First-principles data

## the gas-phase ligand exchange RhHCl2 + BH3 → RhH2Cl + BH2Cl
PBE0-D3(BJ)//ωB97X-D3(BJ) results
remark: not checked against measurements
reaction enthalpy at 298 K: -66.6 kJ/mol

## reaction of F⁻ with the SiGe oxide cluster model Ge(OH)3-OSiH3 that breaks the Ge–O bond in aqueous solution, cluster-continuum, 1 added explicit waters, etchant at 1 M, addition–elimination via an adduct
LC-ωPBE-D3(BJ)/SMD//B3LYP-D4 results
remark: this method missed its lab check; the change with temperature is unreliable; with so few waters the barrier may be far off
log10 of the Eyring rate per bond in s⁻¹ (80 °C, 1 mol/L of etchant): 3.6

## V (Im-3m), bound vacancy–boron pair, nearest neighbors of B: 14 V
RPBE on rescaled r2SCAN geometries results
remark: not checked against measurements; run without spin, though r2SCAN would give the crystal moments
binding energy of interstitial B to the vacancy (positive if they attract, without zero-point energy): 2.07 eV
binding energy of interstitial B to the vacancy (positive if they attract, with zero-point energy from r2SCAN): 2.13 eV

## an O vacancy near the interface of amorphous La2O3 on amorphous HfO2, 2.3 Å into the amorphous La2O3 from interface 1, at a site bonded to 4 La
HISS results
remark: one site in one model; includes a wider rearrangement of the stack; a lower structure may be missing; the same calculation in HSE06 missed its lab check
transition level above valence band of amorphous La2O3 (+2/0): 4.33 eV

## gaseous MnCp(CO)2(CNMe), name: dicarbonyl(cyclopentadienyl)(methyl isocyanide)manganese
binary-encounter-Bethe (BEB) theory on Hartree-Fock orbitals with an ωB97M-V threshold results
remark: not checked against measurements; its ionization threshold is unsure
peak total electron-impact ionization cross section: 25.2 Å²
electron energy at the peak of the ionization cross section: 86 eV

## aqueous Ga-N scission with the HF/H3O⁺ pair as the etchant (Ga(OH)2(H2O)-NHGa(OH)2(H2O) cluster for GaN), 1 M pre-complexed etchant, +3 explicit H2O, new metal-ligand bond forms first
LC-ωPBE-D3(BJ)/SMD//B3LYP-D4 results
remark: this method missed its lab check; rough, as its top isn't a saddle; the metal has fewer neighbors than in many solids, so may react far more easily than its film; the metal may hold too few waters; ωB97M-V's barriers on metals are below measured ones; forms with a further bridge, which can be much lower, were left out
Gibbs energy barrier at 25 °C (largest rise from the reactants or any minimum reached first): 68.0 kJ/mol
log10 of the Eyring rate per bond in s⁻¹ (25 °C, 1 mol/L of preassociated etchant): 0.9

## amorphous InGaZnO_x (In/Ga/Zn molar ratio 3/1/1), Zn atom (bonded to 4 O; 2.24 Å from the defect) at an O vacancy holding one H (charge -1; as H on metal; the missing O was bonded to 2 In and 2 Zn; nearest metals Zn at 1.7 Å, In at 1.9 Å, Zn at 2.2 Å, In at 2.4 Å and Zn at 3.3 Å)
HSE06 on r2SCAN geometries results
remark: such values missed their lab check; a learned potential made the glass; it may ionize in a larger cell; metals trap two of the electrons, and in HSE06 such forms are almost never as stable as charge +1
quadrupole coupling C_Q of ⁶⁷Zn: 28.2 MHz

## adsorbate-free TiN(100), reaction ZnEt* → Zn* + Et* (further dissociation; following ZnEt2 → ZnEt* + Et*; the grafted Zn is bonded to one N of the surface), surface cell area 1.16 nm²
transition-state theory on r2SCAN+rVV10 results
remark: not checked against measurements
log10 of the rate constant of crossing the barrier in s⁻¹ (from the start of the path, 100 °C): 11.3
log10 of the rate constant of crossing the barrier in s⁻¹ (from the start of the path, 200 °C): 11.5
log10 of the rate constant of crossing the barrier in s⁻¹ (from the start of the path, 300 °C): 11.7
log10 of the rate constant of crossing the barrier in s⁻¹ (from the start of the path, 400 °C): 11.8